C28H20Br2HgN8O2 in P-1 / r2SCAN+rVV10 / conduction-band density-of-states effective mass: 5.4 m0 / N_c at 300 K: 3.1e+20 cm^-3 / splitting between the lowest and second-lowest conduction bands: 0.05 eV / effective mass of a hole (m*_h): 3.3 m0 / hole DOS effective mass: 4.8 m0 / VB effective density of states at 300 K: 2.6e+20 cm^-3
Eu(BH4)2 in Pbcn / r2SCAN / conduction-band density-of-states effective mass: 1.2 m0 / N_c at 300 K: 3.5e+19 cm^-3 / gap to the next-higher conduction band in the same spin channel: 0.00 eV / separation between E_c↑ and E_c↓: 0.57 eV / effective mass of a hole (m*_h): 35 m0 / hole DOS effective mass: 11 m0
arsenic pentafluoride (AsF5) in P63/mmc / r2SCAN+rVV10 / conduction-band density-of-states effective mass: 0.82 m0 / N_c at 300 K: 1.9e+19 cm^-3 / splitting between the lowest and second-lowest conduction bands: 0.92 eV / effective mass of a hole (m*_h): 15 m0 / hole DOS effective mass: 19 m0 / VB effective density of states at 300 K: 2.1e+21 cm^-3
NaMg4(AsO4)3 in I-42d / r2SCAN / conduction-band density-of-states effective mass: 0.43 m0 / N_c at 300 K: 7.2e+18 cm^-3 / splitting between the lowest and second-lowest conduction bands: 1.24 eV / effective mass of a hole (m*_h): 11 m0 / hole DOS effective mass: 22 m0 / VB effective density of states at 300 K: 2.7e+21 cm^-3
Na3WO3F3 in R3 / r2SCAN / conduction-band density-of-states effective mass: 3.2 m0 / N_c at 300 K: 1.4e+20 cm^-3 / splitting between the lowest and second-lowest conduction bands: 0.47 eV / effective mass of a hole (m*_h): 14 m0 / hole DOS effective mass: 26 m0 / VB effective density of states at 300 K: 3.4e+21 cm^-3
Rb8O3Cl2 in C2/m / r2SCAN+rVV10 / conduction-band density-of-states effective mass: 0.45 m0 / N_c at 300 K: 7.5e+18 cm^-3 / splitting between the lowest and second-lowest conduction bands: 1.53 eV / effective mass of a hole (m*_h): 12 m0 / hole DOS effective mass: 12 m0 / VB effective density of states at 300 K: 1.1e+21 cm^-3
C23H40N2O5 in P1 / r2SCAN+rVV10 / conduction-band density-of-states effective mass: 9.4 m0 / N_c at 300 K: 7.2e+20 cm^-3 / splitting between the lowest and second-lowest conduction bands: 0.15 eV / effective mass of a hole (m*_h): 26 m0 / hole DOS effective mass: 11 m0 / VB effective density of states at 300 K: 8.8e+20 cm^-3
stannite Cu2CdGeSe4 in I-42m / r2SCAN / conduction-band density-of-states effective mass: 0.040 m0 / N_c at 300 K: 2e+17 cm^-3 / splitting between the lowest and second-lowest conduction bands: 1.79 eV / effective mass of a hole (m*_h): 0.74 m0 / hole DOS effective mass: 2.0 m0 / VB effective density of states at 300 K: 7.1e+19 cm^-3
potassium indium fluoride K6InF12 in R-3 / r2SCAN / conduction-band density-of-states effective mass: 6.0 m0 / N_c at 300 K: 3.7e+20 cm^-3 / gap to the next-higher conduction band in the same spin channel: 0.00 eV / separation between E_c↑ and E_c↓: 4.87 eV / effective mass of a hole (m*_h): 26 m0 / hole DOS effective mass: 23 m0
Cs2CeF6 in P-3m1 / r2SCAN / conduction-band density-of-states effective mass: 45 m0 / N_c at 300 K: 7.5e+21 cm^-3 / splitting between the lowest and second-lowest conduction bands: 0.25 eV / effective mass of a hole (m*_h): 8.1 m0 / hole DOS effective mass: 14 m0 / VB effective density of states at 300 K: 1.3e+21 cm^-3
GaTaO4 in C2/m / r2SCAN / conduction-band density-of-states effective mass: 2.0 m0 / N_c at 300 K: 7.2e+19 cm^-3 / splitting between the lowest and second-lowest conduction bands: 0.18 eV / effective mass of a hole (m*_h): 11 m0 / hole DOS effective mass: 18 m0 / VB effective density of states at 300 K: 1.9e+21 cm^-3
rubidium sodium cerium telluride Rb3NaCe2Te6 in C2/m / r2SCAN+rVV10 / conduction-band density-of-states effective mass: 29 m0 / N_c at 300 K: 3.8e+21 cm^-3 / splitting between the lowest and second-lowest conduction bands: 0.00 eV / effective mass of a hole (m*_h): 2.6 m0 / hole DOS effective mass: 8.2 m0 / VB effective density of states at 300 K: 5.9e+20 cm^-3
Nd3O3(PO4) in C2/m / r2SCAN / conduction-band density-of-states effective mass: 0.76 m0 / N_c at 300 K: 1.7e+19 cm^-3 / splitting between the lowest and second-lowest conduction bands: 0.41 eV / effective mass of a hole (m*_h): 4.4 m0 / hole DOS effective mass: 10 m0 / VB effective density of states at 300 K: 7.9e+20 cm^-3
CsTlSnO3 in C2/c / r2SCAN / conduction-band density-of-states effective mass: 0.73 m0 / N_c at 300 K: 1.6e+19 cm^-3 / splitting between the lowest and second-lowest conduction bands: 0.64 eV / effective mass of a hole (m*_h): 1.1 m0 / hole DOS effective mass: 5.5 m0 / VB effective density of states at 300 K: 3.2e+20 cm^-3
bismuth rhodium oxide BiRhO3 in C2/m / r2SCAN / conduction-band density-of-states effective mass: 1.7 m0 / N_c at 300 K: 5.4e+19 cm^-3 / splitting between the lowest and second-lowest conduction bands: 0.06 eV / effective mass of a hole (m*_h): 1.2 m0 / hole DOS effective mass: 3.8 m0 / VB effective density of states at 300 K: 1.9e+20 cm^-3
Rb2Ce2US6 in C2/m / r2SCAN+rVV10 / conduction-band density-of-states effective mass: 7.8 m0 / N_c at 300 K: 5.5e+20 cm^-3 / gap to the next-higher conduction band in the same spin channel: 0.18 eV / hole DOS effective mass: 25 m0 / VB effective density of states at 300 K: 3.1e+21 cm^-3 / ΔE to next VB (same spin): 0.02 eV